With r2SCAN, we obtain for emplectite (CuBiS₂) (-0.8% strain applied along the [001] axis) (remark: without LO-TO splitting) a highest zone-center phonon frequency of 321 cm⁻¹. With PBEsol, we obtain for GaVO4 (space group I-4) (remark: without LO-TO splitting) a highest zone-center phonon frequency of 985 cm⁻¹. Calculations on CdZn₃Sn₂O₈ (space group R3̄m, No. 166) with PBEsol (remark: without LO-TO splitting) yield a highest zone-center phonon frequency of 662 cm⁻¹. Calculations on Cd₂HgMgS₄ (space group Pmm2, No. 25) with HSE06 (remark: without LO-TO splitting) yield a highest zone-center phonon frequency of 339 cm⁻¹. Calculations on Cr₂FeCoAl₈ (space group I4/mmm, No. 139) with PBEsol (remark: not the ground state; without LO-TO splitting) yield a highest zone-center phonon frequency of 419 cm⁻¹. With PBEsol, we obtain for AgAl₂O₃Br (space group Cm, No. 8) (fixed AgAl₂O₃I cell) (remark: without LO-TO splitting) a highest zone-center phonon frequency of 843 cm⁻¹. With PBEsol, we obtain for HfNbC₂ (space group P6̄m2, No. 187) (remark: doubtful: two programs disagree under PBEsol; without LO-TO splitting) a highest zone-center phonon frequency of 680 cm⁻¹. With r2SCAN, we obtain for ScSi2 (space group Cmcm) (remark: without LO-TO splitting) a highest zone-center phonon frequency of 454 cm⁻¹. With PBEsol, we obtain for FeB-type manganese monoboride (space group Pnma, No. 62) (under biaxial strain of +2% in the (100) plane, other dimensions fixed) (remark: without LO-TO splitting) a highest zone-center phonon frequency of 728 cm⁻¹. With r2SCAN, we obtain for YMn₂Si₂ (space group I4/mmm, No. 139) (fixed ScMn₂Si₂ cell) (remark: doubtful; without LO-TO splitting) a highest zone-center phonon frequency of 411 cm⁻¹. With PET-OMAD-S (machine-learned potential), we obtain for In₃P₂As (space group C2/m, No. 12) (remark: without LO-TO splitting) a highest zone-center phonon frequency of 430 cm⁻¹. With MACE-MPA-0 (machine-learned potential), we obtain for Ta₃Al₅ (space group Fmm2, No. 42) (remark: without LO-TO splitting) a highest zone-center phonon frequency of 284 cm⁻¹. With MACE-MPA-0 (machine-learned potential), we obtain for Nb5Cu (space group P4/mmm) (remark: without LO-TO splitting) a highest zone-center phonon frequency of 208 cm⁻¹. Calculations on In₄BiSb₂Se (space group I4̄2m, No. 121) ((100) plane strained biaxially by +2%) with PBEsol (remark: without LO-TO splitting) yield a highest zone-center phonon frequency of 164 cm⁻¹. Calculations on delafossite YCuO₂ (space group R3̄m, No. 166) ((112̄0) plane strained biaxially by +2%) with PBEsol (remark: without LO-TO splitting) yield a highest zone-center phonon frequency of 643 cm⁻¹. With r2SCAN, we obtain for Zr₂Mo₃Ir (space group R3̄m, No. 166) (remark: without LO-TO splitting) a highest zone-center phonon frequency of 297 cm⁻¹.